DFT results

According to HSE06 on r2SCAN+rVV10 geometries, a 180° domain wall of (010) orientation in ZrO₂ in its polar orthorhombic Pca2_1 structure (wall of local Pbca symmetry, tetragonal pattern inverted, polar layers in registry, transverse strain +3% (a) and 0% (b)) (remark: not checked against measurements) has a wall energy of 54.1 mJ/m².